* MoNiRh2 [Pmmn]: r2SCAN meta-GGA permittivity at 633 nm (ε1) 8.4, permittivity at 633 nm (ε2) 49
* BaNi2Ge2 [C2/m]: r2SCAN meta-GGA permittivity at 633 nm (ε1) -3.2, permittivity at 633 nm (ε2) 14
* Ca2PdIn3 [Pmm2]: r2SCAN meta-GGA permittivity at 633 nm (ε1) -5.9, permittivity at 633 nm (ε2) 21
* Y2ZnIn3 [P63/mmc]: r2SCAN meta-GGA permittivity at 633 nm (ε1) 5.8, permittivity at 633 nm (ε2) 22
* Pd6InAl [P4/mmm]: r2SCAN meta-GGA permittivity at 633 nm (ε1) -5.8, permittivity at 633 nm (ε2) 33
* CaPb2PtO6 [Cmmm]: r2SCAN meta-GGA permittivity at 633 nm (ε1) 4.8, permittivity at 633 nm (ε2) 4.8
* SrCaNi4Si2 [P-6m2]: r2SCAN meta-GGA permittivity at 633 nm (ε1) -1.6, permittivity at 633 nm (ε2) 9.9
* Sc3Sn5 [Fddd]: r2SCAN meta-GGA permittivity at 633 nm (ε1) -1.1, permittivity at 633 nm (ε2) 22
* NaCrAsO [Pmma]: r2SCAN meta-GGA permittivity at 633 nm (ε1) 6.9, permittivity at 633 nm (ε2) 6.7
* CuPdTe3 [P21/m]: r2SCAN+rVV10 permittivity at 633 nm (ε1) -11, permittivity at 633 nm (ε2) 21
* Sr2Pd6Ge3 [P-62m]: r2SCAN meta-GGA permittivity at 633 nm (ε1) -1.2, permittivity at 633 nm (ε2) 18
* Y2S [P-3m1]: r2SCAN+rVV10 permittivity at 633 nm (ε1) -3.7, permittivity at 633 nm (ε2) 13
* Mo4Rh3Pt2 [C2/m]: r2SCAN meta-GGA permittivity at 633 nm (ε1) -6.0, permittivity at 633 nm (ε2) 39
* Au3AlSn2 [Pm]: r2SCAN meta-GGA permittivity at 633 nm (ε1) -25, permittivity at 633 nm (ε2) 24
* ZrPdAgZn [F-43m]: r2SCAN meta-GGA permittivity at 633 nm (ε1) 2.8, permittivity at 633 nm (ε2) 11
* Ca2Ag5Au4 [Fmmm]: r2SCAN meta-GGA permittivity at 633 nm (ε1) -12, permittivity at 633 nm (ε2) 12
* LaMg2GaSi [I4mm]: r2SCAN meta-GGA permittivity at 633 nm (ε1) 1.0, permittivity at 633 nm (ε2) 19
* MgPt2Zn6 [C2/m]: r2SCAN meta-GGA permittivity at 633 nm (ε1) -8.1, permittivity at 633 nm (ε2) 20
* DyNiGe3 [Cmmm]: r2SCAN meta-GGA permittivity at 633 nm (ε1) 1.8, permittivity at 633 nm (ε2) 23
* LaRuGeF [P4/nmm]: r2SCAN meta-GGA permittivity at 633 nm (ε1) 4.9, permittivity at 633 nm (ε2) 14
* NdPt4In [F-43m]: r2SCAN meta-GGA permittivity at 633 nm (ε1) 7.6, permittivity at 633 nm (ε2) 28
* BaAg2Au [R-3m]: r2SCAN meta-GGA permittivity at 633 nm (ε1) -6.6, permittivity at 633 nm (ε2) 7.5
* La2Ga3Si2 [C2/m]: r2SCAN meta-GGA permittivity at 633 nm (ε1) -3.0, permittivity at 633 nm (ε2) 26
* TiCo6Si6 [P6/mmm]: r2SCAN meta-GGA permittivity at 633 nm (ε1) 3.7, permittivity at 633 nm (ε2) 14
* Fe3GaAs [P-6m2]: r2SCAN meta-GGA permittivity at 633 nm (ε1) -0.10, permittivity at 633 nm (ε2) 21
* YIrIn5 [P4/mmm]: r2SCAN meta-GGA permittivity at 633 nm (ε1) 0.38, permittivity at 633 nm (ε2) 25
* La2Pd6AlB [R-3m]: r2SCAN meta-GGA permittivity at 633 nm (ε1) 2.8, permittivity at 633 nm (ε2) 15
* MnRuRhSb [F-43m]: r2SCAN meta-GGA permittivity at 633 nm (ε1) 7.2, permittivity at 633 nm (ε2) 17
* LuMnSi [Pnma]: r2SCAN meta-GGA permittivity at 633 nm (ε1) 2.4, permittivity at 633 nm (ε2) 15
* Au2CuGa [Amm2]: r2SCAN meta-GGA permittivity at 633 nm (ε1) -16, permittivity at 633 nm (ε2) 18
* Ni2Pt2GeSi [P4mm]: r2SCAN meta-GGA permittivity at 633 nm (ε1) 1.2, permittivity at 633 nm (ε2) 21
* Ca2Pd2Pt2As3 [I-4m2]: r2SCAN meta-GGA permittivity at 633 nm (ε1) -0.40, permittivity at 633 nm (ε2) 16